When solid Ti(C6H6NO)2(OiPr)2 (C6H6NO has SMILES Cc1cccc([O-])n1) (molecular crystal, space group P21/c, 8 formula units per primitive cell) is calculated with rev-vdW-DF2, the calculated density is 1.293 g cm⁻³ and the lattice constant along the unique axis is 13.132 angstrom.

We ran HSE06 ΔSCF on r²SCAN+rVV10 geometries on a surface Hf atom (bonded to 6 O, and to F of the adsorbate; 1.6 Å below the adsorbate-free surface's top heavy atom) beside intact adsorbed CF2 on hydroxylated (-111) surface of monoclinic HfO₂ with 2.3 terminal and 2.3 bridging OH groups per nm² (coverage 0.76 per nm²) (remark: its lab check passed, but had no case like this; its calibration, in a metal, may not carry over; at best metastable, as a reacted form is lower; a bond of the surface opens; less sure for a transition metal in a compound) and found that its Hf 4f7/2 core-level binding energy (CLBE, from the surface's pre-adsorption vacuum level, aligned to one measured peak) is 21.73 eV.

When the Nb_Ta–Va_Ta complex in tantalum in Im-3m (in the lowest form on its migration path) is calculated with r2SCAN (remark: a rival form or path lies close; the same calculation in PBEsol missed its lab check), the V_rel is -8.2 Å^3.

We ran ωB97M-V/SMD//B3LYP-D4 on the third transition state in the aqueous cleavage of the Si-N bond of SiF3-NHSi(CH3)3 (a cluster model of SiCN) by H3PO4 (3 further explicit waters, etchant at 1 mol/L, associative path; at this point: Si-O forms) and found that its Wiberg bond index of the Si–N bond to the leaving group is 0.56, its intrinsic atomic orbital (IAO) charge on the Si center is 1.98 e, its IAO charge q(N) of the leaving atom is -0.95 e and its forming-bond Si–O Wiberg index is 0.07.

We ran binary-encounter-Bethe (BEB) theory on G0W0 levels//ωB97X-D3(BJ) on gaseous Ru(CO)4(thf) (name: tetracarbonyl(tetrahydrofuran)ruthenium) (remark: not checked against measurements) and found that its peak total electron-impact ionisation cross-section is 30.9 Å² and its electron energy at the ionization cross section maximum is 84 eV.

We ran r²SCAN+rVV10 on the reaction H(g) + H* → H2(g) (abstraction by a radical) at a surface N atom on H-precovered InN(000-1) (H on three top atoms in four, 1.30 nm² cell) (remark: this method missed its lab check on barriers; a lower path may exist) and found that its activation energy from the adsorbed state is 0.33 eV, its transition-state energy relative to the separated reactants is 0.15 eV, its ΔE‡_rev (adsorbed products) is 0.19 eV and its energetic span δE, max(E_j − E_i) with state j after state i, desorption included is 0.33 eV.

We ran HSE06 on the Ga_Al–Cuᵢ complex in alpha-aluminum oxide (charge 0, spin 1/2, about C3 symmetry, nucleus: O with 3 Al at 1.80 to 1.90 Å and 1 Cu at 2.16 Å, 2.31 Å from the atom with the most spin, mean of 3 alike) (remark: this charge is never the stable one) and found that its ¹⁷O principal hyperfine coupling constant (smallest in magnitude) is -128 MHz, its intermediate-magnitude principal value of the ¹⁷O hyperfine tensor is -128 MHz, its ¹⁷O principal hyperfine coupling constant (largest in magnitude) is -181 MHz and its core-polarization contribution to the ¹⁷O isotropic hyperfine coupling constant is 12.5 MHz.

When SiH₂I₂* → SiH₂I* + I* on Si-terminated IrSi(011) (b < a < c) with 7.6 Si nm⁻² preadsorbed (1.57 nm² cell) is calculated with harmonic transition-state theory on r²SCAN+rVV10//rev-vdW-DF2 (remark: the same calculation in rev-vdW-DF2 missed its lab check on clean surfaces' barriers; DFT didn't follow the whole path), the lg(k_fwd/s⁻¹) at 200 °C is 11.1, the lg(k_fwd/s⁻¹) at 300 °C is 11.3, the lg(k_fwd/s⁻¹) at 400 °C is 11.5 and the log10 of the reaction probability per gas-surface collision at 300 °C is -0.5.